crystal, system, functional, remark, transition level above valence band of amorphous Al2O3 (-1/-2) [eV]
interstitial O atom in the vicinity of the a-Al2O3/a-SiO2 interface, "2.7 Å into the amorphous Al2O3 from interface 1, bonded to 1 Al + 1 Si at charge 0, bonded to 3 Al at charge -2", HISS, one site in one model; a metastable level in HSE06; includes a wider rearrangement of the stack; not converged with the cell's size; its depth differs with its charge; the same calculation in HSE06 missed its lab check, 1.03